First-principles data

When an N atom (in C8H19MoN2O; bonded to C and Mo) of the adsorbed product of the step O-Mo(NtBu)2(NMe2)* + H2O → O-Mo(NtBu)2(OH)* + HNMe2 (earlier: Mo(NtBu)2(NMe2)2 binds at O-H and loses NMe2 as HNMe2) on α-cristobalite SiO2(101) with 4.9 single silanols per nm² (coverage 0.61 per nm²) is calculated with r2SCAN ΔSCF on r2SCAN+rVV10 geometries (remark: its lab check passed, but had no case like this; the product may have lower forms), the N 1s BE (vs. E_vac of the adsorbate-free surface, one-point calibration to experiment) is 403.48 eV.